Computed values

Task: estimate the DFT-r2SCAN result for 2H-CuGaO2 [P63/mmc].
Answer: mean electron effective mass 0.48 electron masses

Q: What does DFT-r2SCAN give for Cd1 S1 Se1 Zn1 [No. 25] (superlattice, 3/3 stacking)?
A: The mean electron effective mass is 0.13 electron masses.

Task: estimate the mBJ result for Cd1 Mg1 O2 [No. 115].
Answer: mean electron effective mass 0.39 electron masses

Q: What does DFT-r2SCAN give for Ge1 O8 Si2 Sn1 [No. 6] (superlattice, 2/2 stacking)?
A: The mean electron effective mass is 0.35 electron masses.